DFT results

r2SCAN+rVV10 run on uncovered (0001) face of ruthenium, surface Ru atom (bonded to 9 Ru, and to O of the adsorbate; 0.1 Å above the adsorbate-free surface's top heavy atom; one of 4 alike) beside reacted O2 (split into 2 × O (on Ru)), 0.99 nm⁻² coverage (remark: other products may be lower) finished: smallest bond length d(Ru–Ru) = 2.57 Å, upper end of the Ru–Ru bond-length range = 2.84 Å, interatomic distance of the Ru-O bond (substrate to adsorbate) = 1.98 Å
HSE06-D3(BJ)//r2SCAN+rVV10 run on hydroxylated low-cristobalite SiO₂(101) with 4.9 non-geminal silanols per nm², etch step (*CH2)(*O)2SiF + CH3F(g) → (*O)2SiF2 + *CH2(CH3) (CH3F breaking the Si-C back bond; CH2 in place of one of the site's O neighbours), 1.63 nm² surface cell (remark: r2SCAN+rVV10 missed its lab check on barriers) finished: reaction barrier with respect to the adsorbed reactant = 3.52 eV, TS energy relative to separated reactants = 3.20 eV
PBEsol ΔSCF on r2SCAN+rVV10 geometries run on clean (101̄0) surface of GaN, surface Ga atom (bonded to 3 N, and to S of the adsorbate; 0.1 Å above the adsorbate-free surface's top heavy atom) beside reacted H2S (split into SH (on Ga) and H (on N)), 1.01 nm⁻² coverage (remark: its lab check passed, but had no case like this; its calibration, in a metal, may not carry over; other products may be lower) finished: Ga 2p3/2 binding energy (referenced to the vacuum level of the adsorbate-free surface, calibrated to one measured line) = 1121.87 eV
HSE06 run on tetragonal (P42/nmc) ZrO₂:Dy with Dy at a cation-site fraction of 12.5% and compensating V_O at an O-site fraction of 3.12%, zero external stress, random alloy modelled by one Zr₂₈Dy₄O₆₂ SQS (remark: not checked against measurements; the tetragonal cell is distorted, and is tetragonal only on average; 4f levels left out) finished: computed energy band gap (counting any defect levels) = 5.58 eV